## α-cristobalite SiO2(101) surface with 4.9 single silanol groups per nm², band of the Si-O stretch of OH bonded to In and Si (mixed with the motion of the slab's own bonds; one mode per cell) at the reacting site after the step O-H* + InMe3 → O-InMe2* + CH4, 1.6 nm² cell
GGA-PBEsol results
remark: not checked against measurements; the product may have lower forms; rough, from few k-points
in-plane infrared intensity I_x + I_y per cell: 190 km/mol

## CdS (P63mc), I2 stacking fault on (0001), under 2% compressive biaxial strain in the plane, repeated every 48 Å
TASK on r2SCAN geometries results
remark: not checked against measurements
computed decrease in band gap: 0.019 eV
ΔE_VBM (E_VBM minus that of the perfect crystal): 0.004 eV
CBM shift relative to the perfect crystal: -0.015 eV

## regular Si-Si bond with added NH near the interface of nitrided SiO2 on Si(001), 1.2 Å into the Si from interface 1
r²SCAN results
remark: one site in one model; a lower structure may be missing; not checked against measurements
passivation reaction energy (negative if exothermic) exchanging atoms with N2 molecules and H2 molecules (Fermi level at mid-gap of Si): -1.61 eV
passivation reaction energy (negative if exothermic) from NH3, releasing H2 (Fermi level at mid-gap of Si): -0.62 eV

## Cl-adsorbed GaAs(110) (θ = 3.0 Cl/nm², initially adsorbate-free surface), reaction 1/2 Cl2(g) → Cl(surface), 1.35 nm² cell
HSE06//r2SCAN+rVV10 results
remark: r2SCAN+rVV10 missed its lab check on metals; a rebuilt layer, which a real surface needn't reach
coverage-averaged reaction energy, 0 → this coverage: -1.60 eV
ΔE_r averaged over the coverage interval starting at 1.5 nm⁻² and ending at this coverage: -1.73 eV

## interstitial H in amorphous In-Ga-Zn oxide (In:Ga:Zn = 5:1:3), Fermi level at the conduction band minimum, against ½H2
HSE results
remark: a learned potential made the glass; not checked against measurements
standard deviation of the defect formation energy across sites (q = +1): 0.26 eV
standard deviation σ of the site-resolved formation energies at charge -1 (hydridic H only at charge -1): 0.21 eV

## InGaZnO4 quenched into the amorphous state at 3 K ps⁻¹, O atom (bonded to 3 In and 1 Zn; 3.47 Å from the defect) at interstitial H (charge +1; as a hydroxyl; nearest metals Zn at 2.5 Å, In at 2.6 Å, Ga at 2.9 Å, Zn at 2.9 Å and Zn at 3.1 Å)
r²SCAN results
remark: such values missed their lab check; a learned potential made the glass; includes a lasting rearrangement of the glass
¹⁷O quadrupole coupling constant (C_Q): -3.10 MHz
EFG tensor asymmetry: 0.42

## layered hexagonal ZnO, held flat, clamped to the wurtzite phase's (0001) plane at +1% biaxial strain
r²SCAN results
remark: the same calculation in HSE06 missed its lab check
computed E_g: 1.47 eV

## F-atom loss on electron ionization of gaseous FeF(CO)3 (products: Fe(CO)3⁺ + F + 2 e⁻)
B2GP-PLYP-D3(BJ)//ωB97X-D3(BJ) results
remark: not checked against measurements; a ground state's spin is unsure; spin-contaminated
thermodynamic energy threshold E_thr at 0 K: 11.21 eV

## gas-phase dissociative electron attachment e⁻ + Hf(NMe2)(OEt) → Hf(OEt) + NMe2⁻
PBE0-D3(BJ)//ωB97X-D3(BJ) results
remark: not checked against measurements
thermodynamic energy threshold E_thr at 0 K: 3.37 eV

## H-covered Ge(110), reaction SnCl4(g) + H* → SnCl3* + HCl(g) (exchange with a surface group; the two bonds swap partners) at a surface Ge atom, 1.36 nm² cell
r2SCAN+rVV10 results
remark: not checked against measurements
E_ads before reaction (negative = bound): -0.34 eV
net reaction energy including product desorption, from separated reactants to separated products: -0.29 eV
energy of the adsorbed products relative to the separated reactants, before desorption: -0.56 eV
desorption energy of the volatile product: 0.27 eV

## β-Si3N4(0001) surface terminated with 6.0 NH2 and 6.0 NH per nm², band of the antisymmetric C-H stretch of CH3 bonded to Si (4 modes per cell) at the reacting site after the step N-H* + SiMe3Cl → N-SiMe2Cl* + CH4, 1.5 nm² cell
r2SCAN+rVV10 results
remark: the product may have lower forms
mean bond length ⟨r⟩ of the stretching bonds: 1.093 angstrom
k_∥ (Cartesian, interatomic, along the bond): 30.2 eV/Å²

## atomic H adsorbed on Ir(111) precovered with 1.2 (EtCp) per nm², 1.61 nm² cell
rev-vdW-DF2 results
remark: this method missed its lab check on clean surfaces
reaction energy of formation from gaseous H2: -0.35 eV

## breakdown of Al(CH2CHCH2)Cl already adsorbed on Al/Ir-terminated IrAl(110) into AlCl* and CH2CHCH2*
optB88-vdW//rev-vdW-DF2 results
remark: the same calculation in rev-vdW-DF2 missed its lab check
activation barrier relative to the adsorbed reactant: 0.36 eV

## clean Ga-adatom GaN(000-1)-(2×2) surface, neutral B atom on Ga's site, 1.05 nm² cell
r2SCAN+rVV10 results
mean length of the B atom's bonds to the host (in an adatom's place): 1.91 Å
mean distance from B in the second atomic layer to its bonded host neighbours: 1.66 angstrom
mean length of the B atom's bonds to the host (in the fourth atomic layer): 1.65 Å
mean bond length ⟨d(B–host)⟩ for B at a site in the 6th atomic layer: 1.66 angstrom

## gas-phase reaction MoI3 + SiH4 → MoHI2 + SiH3I
PBE0-D3(BJ) results
size of the imaginary frequency along the reaction coordinate at the transition state: 217 cm-1
Si-H distance of the breaking bond at the TS: 1.709 angstrom
Mo-I distance of the breaking bond at the TS: 2.749 angstrom
transition-state Mo-H bond length (bond being formed): 1.758 angstrom
transition-state I-Si bond length (bond being formed): 2.870 angstrom

## reaction W((CH3)3CN)2(N(CH3)2)2* → W((CH3)3CN)2(CH3NCH2)(N(CH3)2)* + H* on W(110)
RPBE//rev-vdW-DF2 results
activation barrier relative to the adsorbed reactant: 0.88 eV
E_TS − E(gas-phase reactant): 0.26 eV

## 4H-SiC(0001), with one H on each top Si atom, after adsorbing 1.0 HF per nm², 0.98 nm² cell
r2SCAN+rVV10 results
remark: a rebuilt layer, which a real surface needn't reach; on the hexagonally stacked one of this polytype's two terraces
total number of ruptured back bonds in the cell: 1

## Be-doped rock-salt MgO (4 Be replacing Mg in 16 formula units), one quasi-random cell, (001) film at -2% biaxial strain, space group P1
r2SCAN+rVV10 results
remark: not checked against measurements
ECN of Mg: 5.7
maximum displacement d_max of Mg from its ideal site: 0.23 angstrom
maximum displacement d_max of O from its ideal site: 0.29 angstrom

## BaTiO3 (P4mm), tetragonal perovskite structure, in shear on (010) along [100], other stresses relaxed
r²SCAN results
remark: in r2SCAN the structure is unstable, or nearly so, even before it's strained
d(Ba–O) of the most stretched bond at shear strain γ = 17.5%: 3.083 angstrom
d(Ba–O) of the most stretched bond at shear strain γ = 21%: 3.143 angstrom
d(Ba–O) of the most stretched bond at shear strain γ = 22.8%: 3.167 angstrom

## tetragonal (P42/nmc) phase of HfO2 doped with Gd on 6.25% of cation sites, with 1.56% of the O sites vacant for charge compensation, clamped to the polar phase's (001) plane at +1% biaxial strain, in its own lowest orientation, one quasi-random Hf30Gd2O63 cell
DFT-LDA results
remark: not checked against measurements; the tetragonal cell is distorted, and is tetragonal only on average; 4f levels left out
computed E_g (counting any defect levels): 4.16 eV

## SnO2 (P42/mnm) with W on 3.12% of the Sn sites (8.6×10²⁰ cm⁻³), periodic array of neutral dopants, at the undoped r2SCAN lattice, no spin-orbit coupling
r²SCAN results
remark: not checked against measurements
total magnetic moment per dopant: 0.99 Bohr magnetons
spin magnetic moment at the W site: 0.77 Bohr magnetons
spin magnetic moment on the atoms coordinating W: -0.04 Bohr magnetons

## F-terminated monoclinic HfO2(001) (7.6 bridging F/nm²), C atom (in C3H9Si; bonded to 3 H and Si; C-Si 1.87 Å) of reacted SiMe3Cl (split into C3H9Si (on O) and Cl (on Hf)), coverage 0.95 per nm²
HSE06 ΔSCF on r2SCAN+rVV10 geometries results
remark: its lab check passed, but had no case like this; one of several forms of this termination; the surface is metastable, as it has a lower form; other products may be lower
C 1s BE (vs. E_vac of the adsorbate-free surface, one-point calibration to experiment): 289.71 eV

## amorphous 1:2:1 indium-gallium-zinc oxide, Ga atom (with a share of the trapped electrons; neighbours O at 1.89, 1.91 and 1.95 Å; nearest metal In at 2.64 Å; 1.43 Å from the defect) at an O vacancy (charge 0; the missing O was bonded to 1 In and 2 Ga; nearest metals Ga at 1.4 Å, In at 1.7 Å, Ga at 2.9 Å, Zn at 3.3 Å and Ga at 3.4 Å)
r2SCAN ΔSCF results
remark: not checked against measurements; a learned potential made the glass
Ga 2p core-level binding energy shift relative to the Ga average in the defect-free film: -0.47 eV

## cubic Laves phase TaCr2, r2SCAN structure
HSE06 + Boltzmann transport with a constant mean free path results
remark: the same calculation in r2SCAN missed its lab check
apparent carrier concentration from the magnitude of the mean Hall coefficient at 295 K: 7.95 ×10²² cm⁻³
μ_Hall/ℓ (T = 295 K, MFP ℓ in nm): 0.736 cm² V⁻¹ s⁻¹

## MoI3 adsorbed on Mo(111)
optB88-vdW//rev-vdW-DF2 results
remark: the same calculation in rev-vdW-DF2 missed its lab check on binding energies
harmonic ΔG_ads at 200 °C, 10 Pa: -6.80 eV
harmonic ΔG_ads at 300 °C, 10 Pa: -6.50 eV
harmonic ΔG_ads at 400 °C, 10 Pa: -6.21 eV

## aluminium nitride, sulfur interstitial defect, in the lowest form on its migration path
r²SCAN results
remark: depends on the cell's size; a rival form or path lies close; not checked against measurements
min eig(P_ij), elastic dipole tensor, q = -2, E_F − E_VBM = 0 (positive for expansion): 10.9 eV
intermediate principal double-force moment of the defect (elastic dipole, positive = expansive), charge -2, Fermi level at the top of the valence band: 38.0 eV
largest principal elastic dipole component, q = -2, Fermi level referenced to and set at the VBM (positive sign for lattice dilation): 38.9 eV

## amorphous 3:1:1 indium-gallium-zinc oxide, H atom (neighbours In at 1.77 Å (which has 4 O), Ga at 2.02 Å (4 O); nearest O at 2.36 and 2.60 Å) at an O vacancy holding two H (charge +1; as two H on metals; the missing O was bonded to 1 In and 3 Zn; nearest metals Zn at 2.0 Å, Zn at 2.1 Å, In at 2.2 Å, Zn at 2.8 Å and Zn at 3.3 Å)
r²SCAN results
remark: a learned potential made the glass; the structure isn't a minimum in HSE06; this form is never the stable one in HSE06
isotropic hyperfine coupling a_iso(¹H): 150 MHz
¹H A-tensor principal value (smallest by absolute value): 149 MHz
¹H hyperfine interaction along the principal axis of second-strongest coupling: 150 MHz
A_max(¹H) (hyperfine principal value of largest magnitude): 153 MHz

## layered Ruddlesden-Popper perovskite Sr5Ti4O13, (001) film clamped to the lattice of SrRuO3, space group Cc, the ideal Ruddlesden-Popper cell's axes a ≤ b, single domain at 0 K and fixed strain
GGA-PBEsol results
remark: the same calculation in r2SCAN+rVV10 missed its lab check; functionals disagree on whether it's polar; the cell is polar, so this may be a frozen ferroelectric's response; its symmetry isn't settled; r2SCAN+rVV10 missed a lab check of how strain shifts anatase's soft mode
out-of-plane induced polarization at 1 MV/cm (softer sense): 4.28 μC cm⁻²
energy-storage density W at 1 MV/cm normal to the film in the softer sense: 2.10 J/cm³

## amorphous In-Zn oxide (In:Zn = 5:1), random atom, defect-free
r2SCAN ΔSCF results
remark: not checked against measurements; a learned potential made the glass
lowest Zn 2p core-level shift among 4 sites, relative to the mean Zn 2p binding energy of the defect-free film: -0.31 eV
Zn 2p core-level binding energy shift relative to the Zn average in the defect-free film (maximum over 4 sites): 0.20 eV
1σ spread of the Zn 2p core-level binding-energy shift over 4 sites: 0.23 eV

## Os-rich 1/2[1 -1 1](2 1 0) APB in CsCl-type OsAl
r²SCAN results
radius of the largest empty sphere, measured to the nearest nucleus: 1.75 angstrom

## carbon (Fd-3m, #227), gallium replacing carbon at the intrinsic stacking fault on the (111) plane, charge -1, relative to its site in the bulk
r2SCAN (VASP) results
remark: not checked against measurements
E_site at d = 0.3 Å from the fault center (hexagonal layer): -0.610 eV
E_site at d = 1.8 Å from the fault center (hexagonal layer): -0.280 eV
site energy at 2.3 Å from the fault center (cubic stacking): -0.265 eV
site energy at 3.9 Å from the fault center (cubic stacking): 0.076 eV
site energy at 10.1 Å from the fault center (cubic stacking): 0.000 eV

## the reaction NH2* + NH* → NH3* + N* on Mo/N-terminated β-Mo2N(001)
harmonic transition-state theory on rev-vdW-DF2 results
remark: this method missed its lab check on barriers; the program warned about an electronic state
common logarithm of the rate constant of the back reaction in s⁻¹ per site, at 300 °C and unit coverages: 5.6